DFT results

Cu$_5$YSb [P4/mmm], fixed YPd$_5$Sb cell; sX-LDA; density of states within about 0.2 eV of the Fermi level 0.478 states/eV per atom
Au3Cu2Sn [R32]; optB86b-vdW; density of states within about 0.2 eV of the Fermi level 0.365 states/eV per atom